First-principles data

1. reactant complex (RC) of the protolysis Ti(CH3O)2Br2(g) + CH3OH(g) → Ti(CH3O)3Br(g) + HBr(g), singlet: ωB97X-D3(BJ) interatomic distance R(Ti-Br) for the bond cleaved during the reaction 2.44 Å, Mayer bond order of the Ti–Br bond broken in the reaction 0.87, interatomic distance R(H-O) for the bond cleaved during the reaction 0.97 Å, Mayer bond order of the H–O bond broken in the reaction 0.93, Ti–O distance (bond formed in the reaction) 2.21 Å, Mayer bond index of the Ti-O bond that the reaction creates 0.35
2. β-Ga2O3 in C2/m, (F_O + Mg_Ga) complex, charge 0, on the O site with 3 Ga at 1.84 to 1.94 Å and the Ga site with 6 O at 1.94 to 2.07 Å: DFT-r2SCAN average net Bader charge of 2 oxygen atoms at a distance of 2.2 Å from the defect centre -1.34 e, q_Bader(O) for one atom 2.3 Å from the defect center -1.35 e, q_Bader(O) for one atom 2.4 Å from the defect center -1.35 e, q_Bader(Ga) for one atom 2.5 Å from the defect center 2.00 e, q_Bader(Ga) for one atom 2.6 Å from the defect center 1.94 e, q_Bader(O) for one atom 3.0 Å from the defect center -1.29 e
3. near-interfacial V_O defect with one Cl atom added, a-HfO2 on a-SiO2, 1.2 Å into the amorphous HfO2 from interface 1: TASK (remark: one site in one model; a metastable level in HSE06; the glass itself may hold the carrier; includes a wider rearrangement of the stack; the same calculation in HSE06 missed its lab check) Et − Ev (+1/0), a-HfO2 4.72 eV
4. Fe substitutional at the Zr site of freestanding single-layer 1T-ZrSe2: dielectric-dependent range-separated hybrid r2SCAN (remark: a shallow level, mostly set by the cell's size; depends on the cell's size; such values missed their lab check) acceptor ionization energy (0/-1) 0.51 eV, E_CBM - E(0/-1) 1.31 eV, vacuum-referenced (0/-1) charge transition level -5.99 eV
5. V_N–F complex near the SiO2/polar GaN interface, 5.9 Å into the GaN from interface 2, the N face, (000-1), of GaN against SiO2: TASK (remark: one site in one model; shallow levels aren't counted) equilibrium trap charge state with the Fermi level at Ev of GaN 2 e, stable charge state at the CBM of GaN 0.00 e
6. aqueous conversion of [Y(SO4)(OH)(H2O)6] (dodecahedral, singlet, ligand bound by 1 sulfuryl O) to [Y(SO4)(OH)(H2O)4] (pentagonal bipyramidal, singlet, ligand bound by 2 sulfuryl O), balanced by liquid water; ligand, in any protonation state: sulfate: LC-ωPBE-D3(BJ)/SMD//B3LYP-D4 with no outer waters (remark: not checked against measurements) Gibbs energy change under standard-state conditions at 25 °C -8.5 kJ/mol
7. SiI3* dissociation to SiI2* and I* on C54-phase TiSi2(131) with mixed Si/Ti termination (indexed with a < b < c): r2SCAN+rVV10//rev-vdW-DF2 (remark: the same calculation in rev-vdW-DF2 missed its lab check) activation barrier relative to the adsorbed reactant 0.05 eV
8. CCHC on the (111) surface of iridium precovered with 5.8 oxygen atoms per nm², 1.03 nm² cell: optB88-vdW//rev-vdW-DF2 (remark: the same calculation in rev-vdW-DF2 missed its lab check on clean surfaces) formation energy relative to CH4(g) and H2(g) 4.67 eV, change in E_ads with respect to the pristine surface (positive = less strongly bound) 0.69 eV